DFT results

compound, system, theory, remark, indium-115 quadrupolar coupling C_Q [MHz], ηQ
amorphous InZnO_x (In/Zn = 2/1), "In atom (bonded to 6 O; 2.48 Å from the defect) at interstitial H (charge +1; as a hydroxyl; nearest metals Zn at 2.4 Å, In at 2.5 Å, Zn at 2.5 Å, In at 2.9 Å and Zn at 3.1 Å)", r²SCAN, "such values missed their lab check, which had only other elements; a learned potential made the glass", -115, 0.46